Simulation summary

crystal  symmetry  theory  bulk modulus B_0 [GPa]
CoNiCu2  P3m1  EAM (force field)  142
Co3 Ti4 W1  No. 123  EAM (force field)  146
Ta3 Ti1 V6 W2  No. 160  PET-OMAD-S (machine-learned potential)  188
Bi1 O6 Sb1 Y2  No. 146  MACE-MPA-0+D3(BJ) (machine-learned potential)  40
Be1 Hg9 Mg2 S6 Te6  No. 8  PET-OMat-S (machine-learned potential)  40
Ga5 N8 Sc3  No. 119  PBEsol  166
Bi1 Cu1 Sn1 Te3  No. 11  PBEsol  30
Cu3 Ni4 Ti1  No. 139  PET-OMat-S (machine-learned potential)  172